According to r²SCAN ΔSCF on r²SCAN+rVV10 geometries, a Cl atom (in Cl5W; bonded to W; Cl-W 2.37 Å) of reacted WCl6 (split into Cl5W (on Co and Si) and Cl (on Si)) on clean CoSi2(111) surface with Si–Co–Si trilayer termination (adsorbed at an areal density of 0.91/nm²) (remark: not checked against measurements; other products may be lower; a charge-transfer final state, so the main line may lie higher) has a BE(Cl 2p3/2) + Φ(adsorbate-free surface) − BE(Cl 2p3/2, Cl bonded to W in WCl6 gas) of -3.13 eV and an electronic relaxation part of the work-function-corrected chlorine 2p3/2 XPS shift vs. Cl attached to W in WCl6 vapour (Φ of the adsorbate-free surface added) of -1.93 eV.
According to r²SCAN ΔSCF on r²SCAN+rVV10 geometries, a Cl atom (in C2H6ClSi; bonded to Si, and to Hf of the surface) of reacted SiMe2Cl2 (split into C2H6ClSi (on Hf and O) and Cl (on Hf)) on clean m-HfO2(-111) (adsorbed at an areal density of 0.76/nm²) (remark: not checked against measurements; other products may be lower) has a core-level Cl 2p3/2 binding-energy shift (relative to Cl bonded to Si in gaseous SiMe2Cl2) of -0.56 eV, an initial-state part of the Cl 2p3/2 shift (relative to Cl bonded to Si in gaseous SiMe2Cl2) of 0.73 eV and a final-state (screening) part of the Cl 2p3/2 shift (relative to Cl bonded to Si in gaseous SiMe2Cl2) of -1.29 eV.
At the RPBE ΔSCF on r²SCAN+rVV10 geometries level, a Cl atom (bonded to 3 Ta of the surface; one of 3 alike) of reacted WCl5 (split into ClW (on Ta) and 4 × Cl (on Ta)) on pristine Ta(110) (adsorbed at an areal density of 0.81/nm²) (remark: not checked against measurements; other products may be lower) shows a BE(Cl 2p3/2) + Φ(adsorbate-free surface) − BE(Cl 2p3/2, Cl bonded to H in HCl gas) of -3.11 eV.
According to PBEsol ΔSCF on r²SCAN+rVV10 geometries, a Cl atom (bonded to Mo, and to Ga of the surface; one of 2 alike) of intact adsorbed MoO2Cl2 on bare β-Ga2O3 (010) surface (adsorbed at an areal density of 0.73/nm²) (remark: not checked against measurements; the surface is metastable, as it has a lower form; at best metastable, as a reacted form is lower) has a Cl 2p3/2 XPS chemical shift referenced to the Cl atom bonded to Mo in the free MoO2Cl2 molecule of -1.92 eV.
At the PBEsol ΔSCF on r²SCAN+rVV10 geometries level, a Cl atom (bonded to Ge, and to Cu of the surface; one of 2 alike) of intact adsorbed GeCl2 on pristine Cu(111) (adsorbed at an areal density of 1.14/nm²) (remark: not checked against measurements; at best metastable, as a reacted form is lower) shows a BE(Cl 2p3/2) + Φ(adsorbate-free surface) − BE(Cl 2p3/2, Cl bonded to Ge in GeCl2 gas) of -2.33 eV.
According to HSE06 ΔSCF on r²SCAN+rVV10 geometries, a Cl atom (bonded to Hf; accepting an H bond from O) of intact adsorbed HfCl4 on hydroxylated (0001) surface of hexagonal La2O3 with 10.0 OH groups per nm² (adsorbed at an areal density of 0.83/nm²) (remark: not checked against measurements; one of several forms of this termination; the surface is metastable, as it has a lower form; a bond of the surface opens; a little less sure, as it converged slowly) has a Cl 2p3/2 XPS chemical shift referenced to the Cl atom bonded to Hf in the free HfCl4 molecule of -3.82 eV.
According to RPBE ΔSCF on r²SCAN+rVV10 geometries, a Cl atom (bonded to W, and to Ti of the surface; Cl-W 2.41 Å, Cl-surface Ti 2.43 Å; one of 2 alike) of intact adsorbed WOCl4 on bare TiN(100) surface (adsorbed at an areal density of 0.86/nm²) (remark: not checked against measurements) has a BE(Cl 2p3/2) + Φ(adsorbate-free surface) − BE(Cl 2p3/2, Cl bonded to W in WOCl4 gas) of -3.95 eV.
According to PBEsol ΔSCF on r²SCAN+rVV10 geometries, a Cl atom (bonded to 3 Ir of the surface) of the adsorbed product of the step TiCl4 → TiCl3* + Cl* on pristine Ir(111) (adsorbed at an areal density of 0.98/nm²) (remark: not checked against measurements; the product may have lower forms) has a BE(Cl 2p3/2) + Φ(adsorbate-free surface) − BE(Cl 2p3/2, Cl bonded to Ti in TiCl4 gas) of -1.51 eV.
According to HSE06 ΔSCF on r²SCAN+rVV10 geometries, a Cl atom (bonded to Zr of the surface; accepting an H bond from O) of reacted HfCp2Cl2 (split into C10H10ClHf (on O) and Cl (on Zr)) on (-111)-oriented monoclinic ZrO2 after surface hydroxylation (4.5 × 10¹⁴ OH/cm² in bridging sites) (adsorbed at an areal density of 0.75/nm²) (remark: not checked against measurements; other products may be lower) has a core-level Cl 2p3/2 binding-energy shift (relative to Cl bonded to Hf in gaseous HfCp2Cl2) of -1.59 eV.
At the r²SCAN ΔSCF on r²SCAN+rVV10 geometries level, a Cl atom (in Cl2Si; bonded to Si; one of 2 alike) of the adsorbed product of the step SiCl3* → SiCl2* + Cl* (earlier: Si2Cl6 dissociates at its bond to SiCl3; SiCl3 = trichlorosilyl) on clean wurtzite ZnO(10-10) (adsorbed at an areal density of 0.75/nm²) (remark: not checked against measurements; the product may have lower forms) shows a Cl 2p3/2 XPS chemical shift referenced to the Cl atom bonded to Si in the free Si2Cl6 molecule of -0.91 eV, a Cl 2p3/2 BE shift, initial-state part (reference: Cl bonded to Si in gas-phase Si2Cl6) of 0.25 eV and a final-state effect on the Cl 2p3/2 core-electron binding energy shift from Cl bonded to Si in gaseous Si2Cl6 of -1.16 eV.
According to PBEsol ΔSCF on r²SCAN+rVV10 geometries, a Cl atom (bonded to C of the surface) of reacted BCl3 (split into BCl2 (on O) and CH3Cl (with CH3 from the slab, with no bond to the surface)) on α-cristobalite SiO2(101) with 4.9 OCH3 per nm² (coverage 0.61 per nm²) (remark: not checked against measurements; other products may be lower) has a Cl 2p3/2 XPS chemical shift referenced to the Cl atom bonded to B in the free BCl3 molecule of -2.17 eV.
At the PBEsol ΔSCF on r²SCAN+rVV10 geometries level, a Cl atom (bonded to W; Cl-W 2.27 Å; one of 2 alike) of intact adsorbed WCl5 on Mo(110) slab with a p(2×1) array of O adatoms in threefold-coordinated hollows (½ monolayer) (adsorbed at an areal density of 0.89/nm²) (remark: not checked against measurements; partly dissociated, with a bond stretched by over 18%; at best metastable, as a reacted form is lower; may include a change of magnetic state) shows a BE(Cl 2p3/2) + Φ(adsorbate-free surface) − BE(Cl 2p3/2, Cl bonded to H in HCl gas) of -4.04 eV.
According to PBEsol ΔSCF on r²SCAN+rVV10 geometries, a Cl atom (bonded to Si; Cl-Si 2.11 Å; one of 3 alike) of intact adsorbed SiCl4 on NH2/H-terminated Si(100)-(2×1) (one of each per dimer, all NH2 on the same side of the dimer row) (adsorbed at an areal density of 0.85/nm²) (remark: not checked against measurements) has a Cl 2p3/2 XPS chemical shift referenced to the Cl atom bonded to Si in the free SiCl4 molecule of -3.10 eV.